First-principles data

With HSE06 ΔSCF on r2SCAN+rVV10 geometries, we obtain for a surface O atom (bonded to H and Hf, and to B of the adsorbate; donating an H bond to O; 1.2 Å below the adsorbate-free surface's top heavy atom) beside intact adsorbed BMe3 on a-HfO2 with OH coverage of 6.7 nm⁻² (θ = 0.84 nm⁻²) (remark: its lab check passed, but had no case like this; one small patch, and a learned potential made the glass) a binding energy E_b of the oxygen 1s level with respect to the vacuum level of the surface without adsorbates (calibrated to one measured line) of 535.97 eV and a ΔE_B(O 1s) relative to the substrate line of 1.62 eV.

Calculations on an O atom (in a molecule with no bond to the surface; bonded to H and C; accepting an H bond from O, donating an H bond to O) of intact adsorbed iPrOH on OH-terminated α-quartz SiO2(0001) with 9.7 OH nm⁻² as geminal silanols (θ = 0.70 nm⁻²) with HSE06 ΔSCF on r2SCAN+rVV10 geometries (remark: its lab check passed, but had no case like this) yield a binding energy E_b of the oxygen 1s level with respect to the vacuum level of the surface without adsorbates (calibrated to one measured line) of 538.21 eV and a ΔE_B(O 1s) relative to the substrate line of 0.23 eV.